DFT results

| Formula | Space group | Functional | Modulus of rigidity [GPa] | Young's modulus (Y) [GPa] | experiment |
|---|---|---|---|---|---|
| copper tantalum telluride | No. 215 | r2SCAN+rVV10 | 25 | 62 | - |
| potassium formate | No. 63 | DFT (r2SCAN) | 11 | 29 | - |
| manganese sulfide | No. 194 | DFT (r2SCAN) | 41 | 105 | - |
| Ti₂SnO₆ | No. 162 | r2SCAN+U | 119 | 303 | - |
| Nb₅B₆ | No. 65 | DFT (r2SCAN) | 213.5 | 511 | - |
| Ba₅OS₄ | No. 79 | DFT (r2SCAN) | 25 | 63 | - |
| Co13Ni2 | P-1 | DFT (r2SCAN) | 87 | 228 | - |
| AgAlSnTe₄ | No. 82 | DFT (r2SCAN) | 14 | 37 | - |
| Ti₅CuSb₃ | No. 193 | DFT (r2SCAN) | 77 | 192 | - |
| SrZn2O3 | Immm | DFT (r2SCAN) | 61 | 158 | - |
| Mn₃Ga₂Al | No. 65 | DFT (r2SCAN) | 71 | 172 | - |
| Sc₅Te₂ | No. 63 | DFT (r2SCAN) | 33 | 85 | - |
| Sc₂OTe₂ | No. 12 | DFT (r2SCAN) | 27 | 68 | - |
| Mn2CoB2 | Cmmm | DFT (r2SCAN) | 163 | 391 | - |
| Sc₃NiSi₃ | No. 12 | DFT (r2SCAN) | 77 | 191 | - |
| BaSi6N8 | Imm2 | r2SCAN+rVV10 | 115 | 283 | - |
| yttrium indium oxide | No. 185 | DFT (r2SCAN) | 64 | 170 | - |
| TmCrF6 | Fm-3m | r2SCAN+U | 45 | 118 | - |
| Ba₃CrN₃ | No. 176 | DFT (r2SCAN) | 21 | 52 | - |
| Sr2YTaO6 | P21/c | DFT (r2SCAN) | 80 | 203 | - |
| Y3AlN | Pm-3m | DFT (r2SCAN) | 72 | 172 | - |
| ZrTiC | No. 12 | DFT (r2SCAN) | 67 | 171 | - |
| iron(II) oxide | No. 15 | r2SCAN+U | 63 | 167 | FeO (cubic, Fm-3m): shear modulus = 46.8 GPa (single crystal, isotropic average, zero-pressure intercept of linear fit below 4.7 GPa, GHz ultrasonic interferometry) |
| CaAuTl | Pnma | DFT (r2SCAN) | 15 | 40 | - |